{"formula": "MgCdSe₂", "sg": "P3m1", "xc": "r²SCAN", "crystal density [g/cm³]": 4.439, "average distance from each atom to its closest neighbor [angstrom]": 2.599, "lattice constant a [angstrom]": 4.279, "lattice constant c [angstrom]": 27.80, "average of the 4 shortest interatomic distances from the Mg site [angstrom]": 2.586}
{"formula": "CO2", "sg": "Pbcn", "xc": "HSE06+D3", "crystal density [g/cm³]": 1.541, "average distance from each atom to its closest neighbor [angstrom]": 1.162, "lattice constant a [angstrom]": 4.897, "b lattice parameter [angstrom]": 6.466, "lattice constant c [angstrom]": 5.989, "smallest separation between any carbon atom and another atom [angstrom]": 1.162, "lab value": "CO2 (cubic, Pa-3): density 1.56 g/cm³ (194 K)"}
{"formula": "GaPdNb₆", "sg": "P3̄", "xc": "r²SCAN", "crystal density [g/cm³]": 8.861, "average distance from each atom to its closest neighbor [angstrom]": 2.647, "lattice constant a [angstrom]": 7.312, "lattice constant c [angstrom]": 8.906}
{"formula": "Pd3FePt4", "sg": "P4/mmm", "xc": "r²SCAN", "crystal density [g/cm³]": 16.20, "average distance from each atom to its closest neighbor [angstrom]": 2.709, "lattice constant a [angstrom]": 2.745, "lattice constant c [angstrom]": 15.72, "average of the 12 shortest interatomic distances from the Pd site [angstrom]": 2.782}
{"formula": "Al₃CoRu₄", "sg": "P4/mmm", "xc": "GGA-PBEsol", "remark": "not the ground state", "crystal density [g/cm³]": 8.805, "average distance from each atom to its closest neighbor [angstrom]": 2.546, "lattice constant a [angstrom]": 4.157, "lattice constant c [angstrom]": 5.938, "average of the 8 shortest interatomic distances from the Co site [angstrom]": 2.537}
{"formula": "sodium tantalum oxide", "sg": "Cmmm", "xc": "HSE", "crystal density [g/cm³]": 6.521, "average distance from each atom to its closest neighbor [angstrom]": 2.075, "lattice constant a [angstrom]": 5.682, "b lattice parameter [angstrom]": 11.54, "lattice constant c [angstrom]": 3.912, "average of the 12 shortest interatomic distances from the Na site [angstrom]": 2.856, "lab value": "NaTaO3 (perovskite type, Pnma): density 7.119 g/cm³ (X-ray cell volume)"}
{"formula": "BiAsS", "sg": "Pnma", "xc": "r²SCAN", "crystal density [g/cm³]": 6.825, "average distance from each atom to its closest neighbor [angstrom]": 2.582, "lattice constant a [angstrom]": 8.051, "b lattice parameter [angstrom]": 3.792, "lattice constant c [angstrom]": 10.07, "average of the 2 shortest interatomic distances from the S site [angstrom]": 2.624}
{"formula": "NiV", "sg": "Pmma", "xc": "r²SCAN", "crystal density [g/cm³]": 7.856, "average distance from each atom to its closest neighbor [angstrom]": 2.479, "lattice constant a [angstrom]": 12.42, "b lattice parameter [angstrom]": 2.502, "lattice constant c [angstrom]": 4.474, "smallest separation between any nickel atom and another atom [angstrom]": 2.476}
{"formula": "NbCo3Si5", "sg": "I-4m2", "xc": "r²SCAN", "crystal density [g/cm³]": 5.649, "average distance from each atom to its closest neighbor [angstrom]": 2.344, "lattice constant a [angstrom]": 3.837, "lattice constant c [angstrom]": 16.38, "average of the 4 shortest interatomic distances from the Nb site [angstrom]": 2.403}
{"formula": "MgScNO", "sg": "Pbcm", "xc": "r²SCAN", "crystal density [g/cm³]": 3.341, "average distance from each atom to its closest neighbor [angstrom]": 2.052, "lattice constant a [angstrom]": 7.314, "b lattice parameter [angstrom]": 6.132, "lattice constant c [angstrom]": 4.400, "average of the 5 shortest interatomic distances from the Sc site [angstrom]": 2.156}
{"formula": "InAuSTe", "sg": "R3m", "xc": "r²SCAN", "crystal density [g/cm³]": 6.643, "lattice constant a [angstrom]": 4.434, "average of the 4 shortest interatomic distances from the Au site [angstrom]": 2.675}
{"formula": "Al₂Ta₅C₃", "sg": "R3̄m", "xc": "r²SCAN", "crystal density [g/cm³]": 12.09, "average distance from each atom to its closest neighbor [angstrom]": 2.320, "lattice constant a [angstrom]": 3.086, "lattice constant c [angstrom]": 49.72, "average of the 12 shortest interatomic distances from the Al site [angstrom]": 2.968}
{"formula": "In5AlP4Sb2", "sg": "Pm", "xc": "r²SCAN", "crystal density [g/cm³]": 4.827, "average distance from each atom to its closest neighbor [angstrom]": 2.543, "lattice constant a [angstrom]": 7.417, "b lattice parameter [angstrom]": 4.285, "lattice constant c [angstrom]": 10.48, "lattice parameter β (conventional cell) [deg]": 90.03}
{"formula": "Ni₂Pt₃Fe₂", "sg": "I4mm", "xc": "GGA-PBEsol", "crystal density [g/cm³]": 15.07, "average distance from each atom to its closest neighbor [angstrom]": 2.551, "lattice constant a [angstrom]": 2.673, "lattice constant c [angstrom]": 25.12, "average of the 12 shortest interatomic distances from the Fe site [angstrom]": 2.615}
{"formula": "GaCr₂Ta", "sg": "P4/mmm", "xc": "r²SCAN", "crystal density [g/cm³]": 10.23, "average distance from each atom to its closest neighbor [angstrom]": 2.656, "lattice constant a [angstrom]": 4.243, "lattice constant c [angstrom]": 3.197, "average of the 14 shortest interatomic distances from the Cr site [angstrom]": 2.832}
{"formula": "FeGa", "sg": "Pm3̄m", "xc": "GGA-PBEsol", "crystal density [g/cm³]": 8.970, "average distance from each atom to its closest neighbor [angstrom]": 2.472, "lattice constant a [angstrom]": 2.854, "average of the 12 shortest interatomic distances from the Ga site [angstrom]": 2.599}
{"formula": "Pb₄Fe", "sg": "P4/mcc", "xc": "GGA-PBEsol", "crystal density [g/cm³]": 11.27, "average distance from each atom to its closest neighbor [angstrom]": 2.837, "lattice constant a [angstrom]": 6.770, "lattice constant c [angstrom]": 5.687, "average of the 2 shortest interatomic distances from the Pb site [angstrom]": 2.837}
{"formula": "Ti₆Si₂BC", "sg": "C2/m", "xc": "r²SCAN", "crystal density [g/cm³]": 4.377, "average distance from each atom to its closest neighbor [angstrom]": 2.239, "lattice constant a [angstrom]": 10.33, "b lattice parameter [angstrom]": 3.225, "lattice constant c [angstrom]": 8.342, "lattice parameter β (conventional cell) [deg]": 90.16}
{"formula": "Cu3Rh2PtNi2", "sg": "Cm", "xc": "r²SCAN", "crystal density [g/cm³]": 11.79, "average distance from each atom to its closest neighbor [angstrom]": 2.536, "lattice constant a [angstrom]": 17.02, "b lattice parameter [angstrom]": 2.641, "lattice constant c [angstrom]": 4.450, "lattice parameter β (conventional cell) [deg]": 93.36}
{"formula": "lanthanum diarsenide", "sg": "Cmmm", "xc": "GGA-PBEsol", "crystal density [g/cm³]": 6.788, "average distance from each atom to its closest neighbor [angstrom]": 2.850, "lattice constant a [angstrom]": 4.184, "b lattice parameter [angstrom]": 16.11, "lattice constant c [angstrom]": 4.193, "first-shell ⟨d⟩ at the As site [angstrom]": 3.199, "lab value": "LaAs2 (high-temperature LaAs2 type (above 750 C), C2/c): density 6.389 g/cm³ (B2/b setting, gamma = 135.16 deg, X-ray diffraction)"}
{"formula": "BiAu₃O₆", "sg": "Cmmm", "xc": "r²SCAN", "crystal density [g/cm³]": 10.71, "average distance from each atom to its closest neighbor [angstrom]": 2.069, "lattice constant a [angstrom]": 7.204, "b lattice parameter [angstrom]": 10.48, "lattice constant c [angstrom]": 3.679, "first-shell ⟨d⟩ at the Au site [angstrom]": 2.143}
{"formula": "MgPbSe₂", "sg": "Pmc2₁", "xc": "HSE", "crystal density [g/cm³]": 5.095, "average distance from each atom to its closest neighbor [angstrom]": 2.644, "lattice constant a [angstrom]": 4.297, "b lattice parameter [angstrom]": 9.119, "lattice constant c [angstrom]": 6.478, "average of the 4 shortest interatomic distances from the Mg site [angstrom]": 2.586}
{"formula": "Pt₅PdB₂", "sg": "Immm", "xc": "r²SCAN", "crystal density [g/cm³]": 16.96, "average distance from each atom to its closest neighbor [angstrom]": 2.260, "lattice constant a [angstrom]": 3.431, "b lattice parameter [angstrom]": 5.486, "lattice constant c [angstrom]": 11.48, "first-shell ⟨d⟩ at the Pt site [angstrom]": 2.233}
{"formula": "Hf2Ir2Co2InSi", "sg": "P-4m2", "xc": "r²SCAN", "crystal density [g/cm³]": 13.57, "average distance from each atom to its closest neighbor [angstrom]": 2.672, "lattice constant a [angstrom]": 4.584, "lattice constant c [angstrom]": 5.835, "average of the 14 shortest interatomic distances from the Si site [angstrom]": 2.874}
{"formula": "VTa₃C₄", "sg": "Pm3̄m", "case": "under uniaxial strain of -0.8% in the [001] direction", "xc": "r²SCAN", "crystal density [g/cm³]": 12.48, "average distance from each atom to its closest neighbor [angstrom]": 2.187, "shortest V–neighbor distance in the first coordination shell [angstrom]": 2.187, "first-shell V bond distance (max.) [angstrom]": 2.209, "mean transverse strain ε_trans [%]": 0.182}
{"formula": "Cu₃Co₅", "sg": "Pmm2", "xc": "GGA-PBEsol", "crystal density [g/cm³]": 9.368, "average distance from each atom to its closest neighbor [angstrom]": 2.429, "lattice constant a [angstrom]": 2.444, "b lattice parameter [angstrom]": 8.085, "lattice constant c [angstrom]": 4.354, "average of the 12 shortest interatomic distances from the Cu site [angstrom]": 2.487}
{"formula": "ReTa₂S₃Se₃", "sg": "Cm", "xc": "r²SCAN+D3(BJ)", "crystal density [g/cm³]": 8.123, "average distance from each atom to its closest neighbor [angstrom]": 2.463, "lattice constant a [angstrom]": 12.76, "b lattice parameter [angstrom]": 3.316, "lattice constant c [angstrom]": 9.965, "lattice parameter β (conventional cell) [deg]": 121.3}
{"formula": "SnHgPb₃S₅", "sg": "R3m", "xc": "HSE", "crystal density [g/cm³]": 7.354, "average distance from each atom to its closest neighbor [angstrom]": 2.894, "lattice constant a [angstrom]": 4.139, "lattice constant c [angstrom]": 50.27, "average of the 6 shortest interatomic distances from the Hg site [angstrom]": 2.810}
{"formula": "Zn₃HgMgSe₅", "sg": "Imm2", "xc": "HSE", "crystal density [g/cm³]": 5.433, "average distance from each atom to its closest neighbor [angstrom]": 2.506, "lattice constant a [angstrom]": 4.120, "b lattice parameter [angstrom]": 4.120, "lattice constant c [angstrom]": 29.38, "average of the 4 shortest interatomic distances from the Hg site [angstrom]": 2.653}
{"formula": "BiHfSr₂O₆", "sg": "R3", "xc": "GGA-PBEsol", "crystal density [g/cm³]": 7.510, "average distance from each atom to its closest neighbor [angstrom]": 2.164, "lattice constant a [angstrom]": 5.925, "lattice constant c [angstrom]": 14.38, "average of the 6 shortest interatomic distances from the Sr site [angstrom]": 2.629}
{"formula": "Al₄Ni₂PtTa", "sg": "R3m", "xc": "r²SCAN", "crystal density [g/cm³]": 8.711, "average distance from each atom to its closest neighbor [angstrom]": 2.469, "lattice constant a [angstrom]": 4.122, "lattice constant c [angstrom]": 23.36, "average of the 14 shortest interatomic distances from the Ta site [angstrom]": 2.892}
{"formula": "Ga₂GeS₅", "sg": "Cmcm", "xc": "r²SCAN", "crystal density [g/cm³]": 3.031, "average distance from each atom to its closest neighbor [angstrom]": 2.264, "lattice constant a [angstrom]": 5.258, "b lattice parameter [angstrom]": 14.96, "lattice constant c [angstrom]": 10.37, "first-shell ⟨d⟩ at the S site [angstrom]": 2.514}